compound & system & method & remark & result \\
\hline
C_N in the TiN(001)/a-HfO$_{2}$/TiN(001) stack with 5.2 excess O per nm² & interface 1, first electrode layer from the oxide, 1 hafnium and 5 titanium neighbours, N = 8.6×10¹³ cm⁻² & HSE & one site in one model; not checked against measurements & formation energy for an electron chemical potential equal to the electrode Fermi level, using graphite and gas-phase N$_{2}$ molecules as references 1.91 eV \\
Ti_Ta in the TiN(001)/a-Ta$_{2}$O$_{5}$/TiN(001) stack with 5.2 excess O per nm² & N = 8.6×10¹³ cm⁻², 2.6 Å from the electrode's outermost plane at interface 1, site with 1 N and 6 O bonds & GGA-PBEsol & one site in one model; not checked against measurements & formation energy at the electrode's Fermi level (against hcp Ti and bcc Ta) -0.05 eV \\
Al_Si in an amorphous HfO$_{2}$/amorphous SiO$_{2}$ stack between TiN(001) electrodes with 1.7 excess O per nm² & 2.9 Å from the electrode's outer plane at interface 2 (with the amorphous SiO2), at a site bonded to 4 O, 8.6×10¹³ per cm² & LAK & one site in one model; not checked against measurements & formation energy at the electrode's Fermi level (against fcc Al and Si) -0.93 eV \\
N_O in a stack of (010)-oriented m-HfO$_{2}$ between (110)-oriented Mo electrodes & in m-HfO$_{2}$, 7.1 Å from the outermost atomic plane of the electrode at interface 1, coordinated by 3 Hf, 9.4×10¹³ cm⁻² & LAK & one site in one model; not checked against measurements & formation energy with E$_{F}$ at the electrode Fermi level, relative to N$_{2}$ and O$_{2}$ molecules 3.62 eV \\
N_i in an amorphous-Al$_{2}$O$_{3}$ stack bounded by Mo(110) electrodes, with 6.2 more O atoms per nm² & site 6.8 Å from the electrode's outer plane (interface 1, in a-Al$_{2}$O$_{3}$), 8.9×10¹³ /cm² & HSE & one site in one model; includes a wider rearrangement of the stack; a lone defect's would differ; only one void was searched; not checked against measurements & ΔE$_{f}$ at the gate-electrode Fermi level, N$_{2}$ molecules as reference 2.19 eV \\